Computed values

DFT-PBEsol predicts that Li4Sn2SO5 in Cm has an alloy formation enthalpy from the Cmc21 parent compounds Li₂SnO₃ and Li₂SnS₃ of 35.56 meV per atom.